Compound & Symmetry & Theory & Result \\
\hline
Sr2CoWO6 & P21/c & r²SCAN+U & density ρ 6.83 g/cm^3; signed distance to the hull of all other phases (positive above) -39 meV per atom \\
Fe5AlSi4 & R-3m & r2SCAN & density ρ 6.74 g/cm^3; cohesive energy 4.86 eV per atom; DOS at the Fermi level 0.163 per eV per atom \\
BaCu & No. 194 & optB86b-vdW & density ρ 4.88 g/cm^3; signed distance to the hull of all other phases (positive above) -38 meV per atom; DOS at the Fermi level 0.54 per eV per atom \\
Al₃MoRu₄ & No. 229 & r2SCAN & density ρ 8.83 g/cm^3; signed distance to the hull of all other phases (positive above) 40 meV per atom; cohesive energy 5.79 eV per atom; DOS at the Fermi level 0.55 per eV per atom \\